Calculated properties

formula; symmetry; theory; result
GaCu4Pd5; P4/mmm; r²SCAN; "n(Ga 4p) per atom summed over filled states 2.2; barycentre of the filled part of the Ga 4p band referenced to the Fermi energy -4.39 eV"
Cs2Pd2RhS4; Fmmm; r²SCAN+rVV10; "n(S 3p) per atom summed over filled states 4.6; band center ε_3p − E_VBM of occupied S states -3.74 eV"
BiXeF9; P-1; r²SCAN+rVV10; "n(F 2p) per atom summed over filled states 5.5; band center ε_2p − E_VBM of occupied F states -2.22 eV"
YCu10Zn2; Fmmm; r²SCAN; "n(Y 4d) per atom summed over filled states 2.3; barycentre of the filled part of the Y 4d band referenced to the Fermi energy -2.83 eV; n(Cu 3d) per atom summed over filled states 9.8; barycentre of the filled part of the Cu 3d band referenced to the Fermi energy -3.12 eV; n(Zn 3d) per atom summed over filled states 10; barycentre of the filled part of the Zn 3d band referenced to the Fermi energy -7.75 eV"
Mn(C4H4N2)2(SeCN)2; C2/m; r²SCAN+rVV10; "n(Mn 3d) per atom summed over filled states 5.2; band center ε_3d − E_VBM of occupied Mn states -2.09 eV; n(C 2p) per atom summed over filled states 2.4; band center ε_2p − E_VBM of occupied C states -6.04 eV; n(N 2p) per atom summed over filled states 3.4; band center ε_2p − E_VBM of occupied N states -5.21 eV"
V4SiC2As; P-6m2; r²SCAN; "n(V 3d) per atom summed over filled states 3.9; barycentre of the filled part of the V 3d band referenced to the Fermi energy -2.94 eV; n(Si 3p) per atom summed over filled states 2.9; barycentre of the filled part of the Si 3p band referenced to the Fermi energy -3.78 eV; n(C 2p) per atom summed over filled states 3.3; barycentre of the filled part of the C 2p band referenced to the Fermi energy -4.66 eV"
CoNi2Ga4; I4/mmm; r²SCAN; "n(Co 3d) per atom summed over filled states 7.9; barycentre of the filled part of the Co 3d band referenced to the Fermi energy -2.27 eV; n(Ni 3d) per atom summed over filled states 8.9; barycentre of the filled part of the Ni 3d band referenced to the Fermi energy -2.36 eV; n(Ga 4s) per atom summed over filled states 1.1; barycentre of the filled part of the Ga 4s band referenced to the Fermi energy -7.55 eV"
ZnIn2S4; P63mc; r²SCAN+rVV10; "n(Zn 3d) per atom summed over filled states 10; band center ε_3d − E_VBM of occupied Zn states -5.88 eV; n(In 5s) per atom summed over filled states 0.9; band center ε_5s − E_VBM of occupied In states -7.33 eV; n(In 5p) per atom summed over filled states 1.5; n(S 3p) per atom summed over filled states 4.8"
Mn8Ca5Sr3O23; Pm; r²SCAN+U; "n(Mn 3d) per atom summed over filled states 4.8; barycentre of the filled part of the Mn 3d band referenced to the Fermi energy -4.68 eV; n(O 2p) per atom summed over filled states 5.1; barycentre of the filled part of the O 2p band referenced to the Fermi energy -3.33 eV"
RhFe3O; Pm-3m; r²SCAN; "n(Fe 3d) per atom summed over filled states 6.6; barycentre of the filled part of the Fe 3d band referenced to the Fermi energy -3.26 eV; n(Rh 4d) per atom summed over filled states 8.5; barycentre of the filled part of the Rh 4d band referenced to the Fermi energy -2.49 eV; n(O 2p) per atom summed over filled states 5.0; barycentre of the filled part of the O 2p band referenced to the Fermi energy -8.69 eV"
GaIrCoY2; Imm2; r²SCAN; "n(Y 4d) per atom summed over filled states 2.1; barycentre of the filled part of the Y 4d band referenced to the Fermi energy -2.40 eV; n(Co 3d) per atom summed over filled states 7.8; barycentre of the filled part of the Co 3d band referenced to the Fermi energy -1.86 eV; n(Ir 5d) per atom summed over filled states 8.1; barycentre of the filled part of the Ir 5d band referenced to the Fermi energy -2.83 eV"
C18H12Br2S4; P21/c; r²SCAN+rVV10; "n(C 2p) per atom summed over filled states 3.1; n(H 1s) per atom summed over filled states 0.6; band center ε_1s − E_VBM of occupied H states -6.43 eV; n(S 3p) per atom summed over filled states 3.9; band center ε_3p − E_VBM of occupied S states -4.50 eV; n(Br 4p) per atom summed over filled states 5.0"
NiSc2Si3; Fmmm; r²SCAN; "n(Sc 3d) per atom summed over filled states 1.9; barycentre of the filled part of the Sc 3d band referenced to the Fermi energy -2.21 eV; n(Ni 3d) per atom summed over filled states 8.9; barycentre of the filled part of the Ni 3d band referenced to the Fermi energy -2.37 eV; n(Si 3p) per atom summed over filled states 3.2; barycentre of the filled part of the Si 3p band referenced to the Fermi energy -3.81 eV"
Sn2SbTe4; Cmmm; r²SCAN+rVV10; "n(Sn 5s) per atom summed over filled states 1.7; barycentre of the filled part of the Sn 5s band referenced to the Fermi energy -6.46 eV; n(Sn 5p) per atom summed over filled states 2.1; n(Sb 5s) per atom summed over filled states 1.9; barycentre of the filled part of the Sb 5s band referenced to the Fermi energy -8.71 eV; n(Sb 5p) per atom summed over filled states 2.7"
RaCa2C2O6F2; Cmcm; r²SCAN; "n(C 2p) per atom summed over filled states 1.4; band center ε_2p − E_VBM of occupied C states -5.73 eV; n(O 2p) per atom summed over filled states 4.9; band center ε_2p − E_VBM of occupied O states -2.85 eV; n(F 2p) per atom summed over filled states 5.8; band center ε_2p − E_VBM of occupied F states -2.73 eV"
OsEu3O7; Cmcm; r²SCAN; "n(Eu 5d) per atom summed over filled states 1.1; barycentre of the filled part of the Eu 5d band referenced to the Fermi energy -3.71 eV; n(Eu 4f) per atom summed over filled states 6.3; barycentre of the filled part of the Eu 4f band referenced to the Fermi energy -1.25 eV; n(Os 5d) per atom summed over filled states 5.2; barycentre of the filled part of the Os 5d band referenced to the Fermi energy -4.70 eV"